Q: What does vdW-DF3-opt1 give for ordered W0.25Mo0.75Ru (11-20) [P-6m2] (6.9 Å thick film)?
A: The work function is 4.40 eV.

Q: What does vdW-DF3-opt2 give for CuRhTi (110) [I4mm] (11.1 Å thick film)?
A: The work function is 4.72 eV.

Q: What does DFT (r2SCAN) give for a (110) slab of AlPd (~10 Å thick, outermost Al replaced by In)?
A: The work function is 4.51 eV.

Q: What does vdW-DF2 give for Ir2Lu5 (001) [C2/c] (10.4 Å thick film)?
A: The work function is 3.70 eV.

Task: estimate the DFT (LDA) result for AlCaPtSr (11-20) [R3m] (6.5 Å thick film).
Answer: work function 3.20 eV

Task: estimate the DFT (PBEsol) result for Au6SiSr (10-10) [R-3m] (5.8 Å thick film).
Answer: work function 4.42 eV

Q: What does DFT (r2SCAN) give for MoTa3 (100) [Pmma] (11.5 Å thick film)?
A: The work function is 4.79 eV.

Task: estimate the DFT (PBEsol) result for the (001) surface of PtCu8 [I4/mmm] (5.4 Å film) (remark: doubtful).
Answer: work function 4.83 eV

Task: estimate the DFT (PBEsol) result for Ca2Ga6Zn (110) [C2/m] (20.1 Å thick film).
Answer: work function 3.32 eV

Q: What does hybrid DFT (HSE06) give for SnV7 (100) [I4/mmm] (4.3 Å thick film)?
A: The work function is 4.23 eV.

Q: What does r2SCAN+SOC give for IrLa4Ru (100) [Cmmm] (4.7 Å thick film)?
A: The work function is 2.79 eV.

Task: estimate the DFT (PBEsol) result for Fe2Si (10-10) [P-62m] (22.2 Å thick film).
Answer: work function 4.88 eV